First-principles data

* LaSi2 (space group I41/amd), interstitial Si: r2SCAN meta-GGA (remark: this method missed its lab check on diffusion in compounds; a lower path may exist) basal-plane migration energy 0.76 eV, Ea for diffusion in the a–b plane, formation energy included, stoichiometric material at 300 °C 3.33 eV, activation energy for migration along [001] 0.73 eV, activation energy for diffusion along c (formation + migration), stoichiometric crystal at 300 °C 3.30 eV
* clean (010) surface of orthorhombic NiSi (Pnma, b < a and b < c), HfCl4 adsorbed on a full inhibitor layer of aniline (bound by aniline → C6H6N* + H*; 2.7 per nm²), less one molecule per cell,, 1.13 nm² cell, gas at 10 Pa: transition-state theory on optB88-vdW//r²SCAN+rVV10 (remark: not checked against measurements; the slab has a lower form; with estimated vibrations) log10(θ) at adsorption-desorption equilibrium for the intact molecule, 250 °C, reactions ignored -1.4
* amorphous Si3N4 with 4.3 NH2 and 4.3 NH per nm², bis(ethylcyclopentadienyl)ruthenium adsorbed on a full inhibitor layer of methanesulfonic acid (bound by MeSO3H + NH2* → CH3SO3* + NH3; 3.4 per nm²), 1.16 nm² cell: rev-vdW-DF2//r²SCAN+rVV10 (remark: not checked against measurements; one patch of a glass that a learned potential made; the slab has a lower form) molecular adsorption energy, E(surface + molecule) − E(surface) − E(molecule) -0.68 eV
* germanium, Be on a lattice site (BeGe), charge -2, no free-carrier scattering: PBEsol (partly with r²SCAN force constants) + T-matrix and Boltzmann transport (remark: the same calculation in r2SCAN missed its lab check on dopants that give free carriers; from a small supercell, whose images affect the defect strongly; the host's gap nearly or wholly closes in this functional) kL (300 K, defect conc. 1e17 cm⁻³) 49.9 W/m-K, lattice thermal conductivity (LTC) with 1 × 10^18 defects/cm^3 at T = 300 K 49.8 W/m-K, phonon contribution to the thermal conductivity at 300 K with 1 × 10¹⁹ defects per cm³ 48.4 W/m-K, phonon thermal conductivity at 300 K and a defect density of 1 × 10²⁰ cm⁻³ 39.7 W/m-K, κL at 300 K with 1 × 10²¹ defects/cm³ 20.2 W/m-K